vdW-DF2 gives Ag6 As1 P1 S6 (space group R3) (P = 1.5 GPa) (remark: doubtful: the k-points may have missed a band edge, or a crossing of bands) a theoretical band gap of 1.29 eV.
r2SCAN-L gives Ge1 In1 Pt5 (space group P4/mmm) (-0.75% biaxial strain parallel to (001)) a theoretical band gap of 0.00 eV.
PBE0 predicts that Ba2 F1 Lu1 O3 (space group P4/nmm) has a theoretical band gap of 5.60 eV.
HSE06 predicts that PdTe2 (space group P-3m1) (+1.5% shear strain between [0001] and [1-100]) has a theoretical band gap of 0.00 eV. When unstrained PdTe2 (C6, P-3m1) is measured, the band gap is 0 eV (a metal, no gap).